First-principles data

* CsNaGe₂Br₆ (space group Pm): DFT (LDA) CBM effective mass 0.56 m₀